amorphous In-Ga-Zn oxide (In:Ga:Zn = 4:1:1), O atom (neighbours Ga at 1.82 Å (which has 4 O), In at 2.10 Å (4 O), In at 2.14 Å (5 O); 2.39 Å from the defect) at an O vacancy (charge 0; the missing O was bonded to 2 In and 1 Ga; nearest metals Ga at 1.6 Å, In at 1.8 Å, In at 2.5 Å, In at 3.3 Å and In at 3.5 Å); LAK on r2SCAN geometries (remark: such values missed their lab check; a learned potential made the glass); quadrupole coupling C_Q of ¹⁷O: 4.35 MHz; field-gradient asymmetry η: 0.47
a-InGaO (In:Ga = 1:2), O atom (bonded to 3 In; 3.66 Å from the defect) at an O vacancy holding one H (charge +1; as H on metal; the missing O was bonded to 1 In and 3 Ga; nearest metals Ga at 1.9 Å, Ga at 1.9 Å, Ga at 2.2 Å, In at 2.3 Å and Ga at 3.4 Å); HSE06 on r2SCAN geometries (remark: such values missed their lab check; a learned potential made the glass); quadrupole coupling C_Q of ¹⁷O: 4.65 MHz
amorphous oxide with a metal composition of In:Ga:Zn = 2:1:3, O atom (bonded to 3 In and 1 Zn at 2.05 to 2.29 Å), non-defective cell, melt-quench realization 6; HSE06 on r2SCAN geometries (remark: such values missed their lab check; a learned potential made the glass); quadrupole coupling C_Q of ¹⁷O: -1.95 MHz
a-GaZnO (Ga:Zn = 1:1), O atom (bonded to 1 Ga and 3 Zn at 1.85 to 2.11 Å), non-defective cell, melt-quench realization 6; HSE06 on r2SCAN geometries (remark: such values missed their lab check; a learned potential made the glass); quadrupole coupling C_Q of ¹⁷O: 3.09 MHz
amorphous In-Ga-Zn oxide (In:Ga:Zn = 3:1:1), O atom (bonded to 1 In and 2 Ga at 1.82 to 2.08 Å), defect-free, quenched sample 8; r2SCAN (remark: such values missed their lab check; a learned potential made the glass); quadrupole coupling C_Q of ¹⁷O: 5.79 MHz; field-gradient asymmetry η: 0.48
amorphous In-Zn oxide (In:Zn = 5:1), O atom (bonded to 4 In; 2.91 Å from the defect) at an O vacancy holding two H (charge +2; as one H on metal and a hydroxyl; the missing O was bonded to 3 In; nearest metals In at 2.0 Å, In at 2.3 Å, In at 2.7 Å, Zn at 2.8 Å and In at 3.5 Å); LAK on r2SCAN geometries (remark: such values missed their lab check; a learned potential made the glass); quadrupole coupling C_Q of ¹⁷O: 2.97 MHz
a-InZnO (In:Zn = 2:1), O atom (bonded to 2 In and 1 Zn; 3.98 Å from the defect) at an O vacancy with one H 3.1 Å away (charge -1; as H on metal; the missing O was bonded to 3 In; the metals nearest to the vacant site are In at 1.5 Å, In at 2.1 Å, In at 2.4 Å, Zn at 2.4 Å and In at 3.6 Å); r2SCAN (remark: such values missed their lab check; a learned potential made the glass; it may ionize in a larger cell; metals trap two of the electrons, and in HSE06 such forms are almost never as stable as charge +1; includes a lasting rearrangement of the glass); quadrupole coupling C_Q of ¹⁷O: -3.73 MHz; field-gradient asymmetry η: 0.61
a-InGaO (In:Ga = 2:1), O atom (bonded to 2 In and 1 Ga; 3.08 Å from the defect) at interstitial H (charge -1; as a hydroxyl; nearest metals Ga at 2.4 Å, In at 2.6 Å, Ga at 2.8 Å, In at 3.0 Å and In at 3.1 Å); r2SCAN (remark: such values missed their lab check; a learned potential made the glass; metals trap two of the electrons, and in HSE06 such forms are almost never as stable as charge +1); quadrupole coupling C_Q of ¹⁷O: 5.66 MHz; field-gradient asymmetry η: 0.82